Simulation summary

Q: What does harmonic transition-state theory on r2SCAN+rVV10//rev-vdW-DF2 give for the reaction Hf(cyclo[CCHCHCHCH])(NH)* → Hf(NH)* + cyclo[CCHCHCHCH]* on Hf/N-terminated HfN(100) (remark: the same calculation in rev-vdW-DF2 missed its lab check on barriers; a much lower path may exist; DFT didn't follow the whole path; the saddle is mainly another motion than the bond's breaking)?
A: The log10 of the forward rate constant in s⁻¹ at 200 °C is -10.2, the log10 of the forward rate constant in s⁻¹ at 300 °C is -6.2, the log10 of the forward rate constant in s⁻¹ at 400 °C is -3.4 and the log10 of the reverse rate constant in s⁻¹ at 300 °C, per site at unit coverages is 5.7.